According to HSE06 ΔSCF on r2SCAN geometries, a Zn atom (neighbours O at 1.91, 1.97, 2.02 and 2.16 Å; nearest metal Zn at 2.77 Å) in amorphous Ga-Zn oxide (Ga:Zn = 1:5) (defect-free, quenched sample 3) (remark: not checked against measurements; a learned potential made the glass) has a Zn 2p BE shift vs. mean Zn BE of the defect-free film of -0.29 eV.